DFT results

r2SCAN+rVV10 predicts that the band of the bend of CH bonded to two C (mixed with the bend of NH bonded to C and Hf; C-C stretch of CH bonded to two C; the 3rd highest in wavenumber of 9 such; one mode per cell) at the reacting site after the step OH* + aniline → NHPh* + H2O on OH-covered monoclinic HfO$_2$($\bar{1}$11) (2.3 terminal OH nm⁻², 2.3 bridging OH nm⁻²) (slab model with a cell area of 1.3 nm²) (remark: such values missed their lab check in r2SCAN+rVV10; the product may have lower forms) has a harmonic frequency ω of 1343 cm⁻¹ and a harmonic band position after H → D exchange of 1061 cm⁻¹.

PBEsol on HSE06 geometries predicts that Si on the N site (SiN) in β-Si$_3$N$_4$ (charge 0, spin 1/2, on the N site with 3 Si at a mean 1.73 Å, about C3h symmetry, nucleus: Si with 3 N at 1.72 to 1.73 Å and 1 Si at 2.12 Å, 2.12 Å from the atom with the most spin, mean of 3 alike) (remark: this charge is never the stable one) has a net unpaired spin inside the atomic Voronoi polyhedron of 0.032 electrons.

HISS gives O vacancy with added S near the amorphous SiO$_2$/amorphous InGaZnO$_4$ interface (model 2) (0.5 angstroms inside the InGaZnO$_4$ (amorphous) from interface 1) (remark: one site in one model; includes a wider rearrangement of the stack; an unsure charge correction; the same calculation in HSE06 missed its lab check) a (+3/+2) charge transition level above the a-InGaZnO$_4$ VBM of 1.40 eV.

PBEsol (partly with r2SCAN force constants) + T-matrix and Boltzmann transport gives S at the As position (SAs) in cubic BAs (defect charge +1, conc. 1E20 cm-3, temp. 300 K, relaxation-time approx., w/o free-carrier scattering) (remark: the same calculation in r2SCAN missed its lab check on dopants that give free carriers) an upper cutoff frequency for 50% of the cumulative phonon thermal conductivity of 3.7 THz and a phonon MFP at 50% thermal conductivity accumulation of 380 nm.

r2SCAN + spin-orbit coupling predicts that B1 LuS (remark: not checked against measurements) has a ballistic conductance per unit area across the (001) plane of 0.724 ×10¹⁵ S/m², a ballistic conductance per unit area across the (110) plane of 0.801 ×10¹⁵ S/m², a ballistic conductance per unit area across the (111) plane of 0.832 ×10¹⁵ S/m² and an average Sharvin conductance per unit area over all plane orientations of 0.790 ×10¹⁵ S/m².

transition-state theory on RPBE//r2SCAN+rVV10 predicts that the reaction SiH2Cl* + H* → SiH2* + HCl(g) (elimination from an adsorbed fragment; the group's Cl leaves with the other site's H) at two bonded surface atoms (Ge-SiH2Cl and Ge-H) on H-covered Ge(110) surface, apart from the reacting sites (1.36 nm² simulation cell) (remark: not checked against measurements; the products lie above the transition state) has a log k (base 10, s⁻¹), 300 °C of -3.9, a log k (base 10, s⁻¹), 400 °C of -1.5 and a log k (base 10, s⁻¹), 500 °C of 0.4.

r2SCAN-D4/SMD//B3LYP-D4 predicts that the aqueous Si(NH$_2$)$_3$-OSiH$_3$ + HF reaction (Si–O cleavage, silicon oxynitride cluster model) (3 added explicit waters, c(etchant) = 1 mol/L, along the associative path) (remark: this method missed its lab check) has a relative free energy ΔG of the adduct INT3 at 25 °C with the separated reactants as reference of -71.7 kJ/mol, a free energy of the Si–O bond-breaking transition state TS4 relative to the isolated reactants at 25 °C of -7.6 kJ/mol and a G$_{rel}$ of the product complex (25 °C, reference: infinitely separated reactants) of -77.6 kJ/mol.

r2SCAN+rVV10 gives a Hf atom (bonded to 3 N and 2 C, and to 2 Si of the surface) of intact adsorbed HfCp(NMe2)3 on clean C54-TiSi$_2$(001) (coverage 0.64 × 10¹⁴ cm⁻²) (remark: the thin slab distorts; the surface is metastable, as it has a lower form; partly dissociated, with a bond stretched by over 18%) a height above the topmost non-hydrogen atom of the adsorbate-free surface of 2.5 Å.

r2SCAN on HSE06 geometries predicts that C at the Si position next to interstitial Cu (C$_{\mathrm{Si}}$–Cu$_{\mathrm{i}}$) in α-quartz SiO$_2$ (charge 0, spin 1/2, about C2 symmetry, nucleus: Cu with 2 O at 1.78 Å and 1 C at 1.91 Å, part of the defect and with the most spin) has a net unpaired spin inside the atomic Voronoi polyhedron of 0.551 electrons.

DFT-r2SCAN gives a single tungsten adatom on the (310) surface of body-centered cubic tungsten (ideal, unreconstructed surface) (remark: this method missed its lab check) a migration energy along [001] of 2.08 eV, a diffusion activation energy (formation + migration) along [001] of 2.41 eV, a migration barrier perpendicular to [001] of 2.95 eV and a sum of the formation and migration energies for diffusion across [001] of 3.27 eV.

scalar-relativistic r2SCAN gives a free pair of neutral nitrogen and oxygen atoms (most stable electronic state found within the spin-unrestricted approach) a number of unpaired electrons (n$_α$ − n$_β$) at r = 0.6 Å of 1, a number of unpaired electrons (n$_α$ − n$_β$) at r = 0.7 Å of 1, a number of unpaired electrons (n$_α$ − n$_β$) at r = 0.8 Å of 1, a number of unpaired electrons (n$_α$ − n$_β$) at r = 0.9 Å of 1 and a number of unpaired electrons (n$_α$ − n$_β$) at r = 1 Å of 1.

r2SCAN + T-matrix and Boltzmann transport predicts that Mo at the B position (MoB) in c-BP (defect conc. 1E20/cm3, q = +1, 2 unpaired e⁻, excl. free-carrier scattering) (remark: this method missed its lab check on dopants that give free carriers; leaves out scattering by the defect's spin or reorientation) has a lattice thermal conductivity κ$_L$ at 200 K of 183 W/m-K, a lattice thermal conductivity κ$_L$ at 400 K of 102 W/m-K and a lattice thermal conductivity κ$_L$ at 600 K of 77.3 W/m-K.

LAK on r2SCAN geometries predicts that an O atom (bonded to 1 In, 1 Ga and 1 Zn; to 2 In and 1 Ga without the defect; 3.16 Å from the defect) at interstitial H (charge -1; as H on metal; nearest metals Ga at 1.6 Å, Zn at 2.1 Å, In at 3.1 Å, Zn at 3.2 Å and In at 3.3 Å) in amorphous InGaZnO_x (In/Ga/Zn molar ratio 3/1/2) (remark: such values missed their lab check; a learned potential made the glass; usually not the lowest form at this charge; includes a lasting rearrangement of the glass) has a NQCC C_Q for ¹⁷O of -3.77 MHz.

r2SCAN-D4//ωB97X-D3(BJ) gives gaseous WBr4⁻ (quartet, anion of: tungsten tetrabromide) (remark: the doublet is spin-contaminated, so the true gap may differ much) a ΔE$_{elec}$ (doublet − quartet) of 0.34 eV.

a collision-limit estimate on r2SCAN-D4//PBE0-D3(BJ) with Lindemann falloff predicts that the gas-phase reaction WO2Br → WO2 + Br (remark: not checked against measurements) has an upper-limit log10 k (k in s⁻¹) at 300 °C with 100 Pa of N$_2$ as bath gas of -24.7.

DFT-HSE06 gives As on Si's site next to F on C's site in 4H-SiC in P63mc (in its lowest form at each charge) (remark: it may have changed its form; not checked against measurements) a thermodynamic transition level ε(+2/+1) relative to the valence band maximum under -2% biaxial strain in the (001) plane of 1.914 eV.